{"compound": "Mg3O5Zn2 (100) surface", "space_group": "C2/m", "system": "17.3 Å thick", "method": "DFT-PBEsol", "surface formation energy [J/m²]": 2.61}
{"compound": "C2TaV (110) surface", "space_group": "P4/mmm", "system": "6.5 Å thick", "method": "DFT (r2SCAN)", "remark": "doubtful: it includes the strain energy of another functional's geometry", "surface formation energy [J/m²]": 1.52}
{"compound": "AuInSn", "space_group": "R-3m", "system": "(0001) surface, 7.6 Å film", "method": "DFT-PBEsol", "surface formation energy [J/m²]": 0.52}
{"compound": "NaYF4", "space_group": "R-3m", "system": "(11-20) surface, 7.7 Å film", "method": "DFT (r2SCAN)", "remark": "doubtful: it includes the strain energy of another functional's geometry", "surface formation energy [J/m²]": 0.58}
{"compound": "chalcopyrite magnesium silicon nitride (110) surface", "system": "8.2 Å thick", "method": "PW91", "remark": "doubtful: it includes the strain energy of another functional's geometry", "surface formation energy [J/m²]": 2.02}
{"compound": "Al3As4B (11-20) surface", "space_group": "R3m", "system": "5.8 Å thick", "method": "DFT-PBE", "remark": "doubtful: it includes the strain energy of another functional's geometry", "surface formation energy [J/m²]": 0.60}
{"compound": "hcp cobalt (10-10) surface", "system": "10.8 Å thick", "lab value": "Co (β (HCP), P63/mmc): mean surface energy 2.1 J/m²", "method": "DFT-PBEsol", "remark": "doubtful: it includes the strain energy of another functional's geometry", "surface formation energy [J/m²]": 3.35}
{"compound": "AsIn3PSb (11-20) surface", "space_group": "P3m1", "system": "6.6 Å thick", "method": "DFT-PBE", "surface formation energy [J/m²]": 0.43}